Q: What does GGA-PBEsol give for a (001)-oriented surface of IrInO4 (space group P2_1/c) (film thickness 5.2 Å)?
A: The theoretical E_g^dir is 0.320 eV.

Q: What does LDA give for the (010) surface of Mg2Pb2Se3Te (space group P1) (10.4 Å film) (remark: doubtful: the cell's symmetry or starting geometry may have kept it from a lower structure)?
A: The theoretical E_g^dir is 0.926 eV.

Task: estimate the mTASK result for an atomically thin sheet of ordered SnS1.5Te0.5 (space group C2/m) (2 ML).
Answer: theoretical E_g^dir 1.438 eV

Task: estimate the HSE result for a (11-20)-oriented surface of LuTlPo2 (space group R-3m) (film thickness 4.4 Å).
Answer: theoretical E_g^dir 2.319 eV

Q: What does WC give for NaAuI3 (space group C2/m)?
A: The theoretical E_g^dir is 0.484 eV.

Task: estimate the GGA-PBEsol result for a (010)-oriented surface of gamma-cesium lead iodide (film thickness 9.5 Å).
Answer: theoretical E_g^dir 2.703 eV

Task: estimate the GGA-PBEsol result for a (100)-oriented surface of Mg2CdZnSe4 (space group I-42m) (film thickness 11.8 Å).
Answer: theoretical E_g^dir 0.664 eV

Task: estimate the GGA-PBEsol result for a (100)-oriented surface of Ag2SnS2Te (space group Cmc2_1) (film thickness 18.4 Å).
Answer: theoretical E_g^dir 0.673 eV